Simulation summary

Formula  Space group  Case  Method  Remark  Isotropic ³¹P hyperfine coupling a [MHz]  Axial ³¹P hyperfine coupling b (A∥ = a + 2b) [MHz]
zinc blende GaP  F-43m  substitutional silicon on the gallium site next to substitutional oxygen on the phosphorus site, charge +1, spin 1/2, about Cs symmetry, nucleus: P with 4 Ga at 2.33 to 2.38 Å, 2.33 Å from the atom with the most spin, mean of 2 alike  PBEsol on HSE06 geometries  this charge is never the stable one; the isotropic part lacks core polarization; in a test radical the isotropic part was over 25% off the all-electron value  21.4  9.32